DFT results

According to HSE06+D3(BJ), an iodine-on-chlorine substitution in BaBi4O6Cl2 (space group I4/mmm, tetragonal) (sublattice concentration 1/4) (remark: doubtful: it includes the strain energy of another functional's geometry) has a substitution energy of 0.7 eV. According to DFT-r2SCAN, a film with its surfaces parallel to the (001) planes of Ir2O2F3 (film thickness ~11 Å, plane indexed on the ordered lattice, Br replacing the outermost F atoms) (remark: doubtful) has a work function of 6.3 eV. According to DFT-HSE06, the (010) surface of RbGaP (space group C2/m) (9.9 Å film) has a surface energy of 0.4 J/m2. According to HSE06+D3(BJ), an iodine-on-selenium substitution in BeSe (space group P4/nmm, tetragonal) (sublattice concentration 1/16) (remark: doubtful: it includes the strain energy of another functional's geometry) has a substitution energy of 3.0 eV. At the DFT-HSE06 level, Na2AgCl3 (space group C2/m, monoclinic) shows a calculated widest gap near the Fermi level of 4.002 eV and a calculated gap between filled and empty levels of 4.002 eV. According to DFT (LDA), gamma-H4NBr (space group P4/nmm, tetragonal) has a shear modulus (Hill average) of 13.65 GPa, a Young's modulus (Hill average) of 33.80 GPa, an elastic constant C11 of 43.00 GPa, an elastic constant C12 of 15.78 GPa, an elastic constant C13 of 11.89 GPa and an elastic constant C33 of 31.49 GPa. According to BEEF-vdW, the (100) facet of FeCoPt2 (space group I4/mmm, tetragonal) (film thickness 7.5 Å) has a calculated band gap of 0.0 eV. According to DFT-HSE06, the (010) surface of La4CSe3 (space group P2/c) (8.4 Å film) has a density of states within about 0.2 eV of the Fermi level of 0.358 states/eV per atom. At the DFT-r2SCAN level, the (110) surface of Sn5Te6 (space group C2/m) (12.4 Å film) shows a density of states within about 0.2 eV of the Fermi level of 0.443 states/eV per atom. According to DFT-PBEsol, an iron-on-manganese substitution (site 1 of 2) in Mn3Ge (space group I4/mmm, tetragonal) (sublattice concentration 1/24) has a density of states within about 0.4 eV of the Fermi level of 0.749 states/eV per atom, a spin polarisation near the Fermi level of -24.11 %, a net spin moment of the cell of 6.888 μB and a largest spin moment on one atom of 2.670 μB. According to MS-PBEl, Ni24CrGe11 (space group P-62m) has a density of states within about 0.4 eV of the Fermi level of 0.609 states/eV per atom, a spin polarisation near the Fermi level of 5.31 % and a largest spin moment on one atom of 2.984 μB. According to DFT-HSE06, SrCa3Zn2 (space group P4mm, tetragonal) has a calculated band gap of 0.0 eV.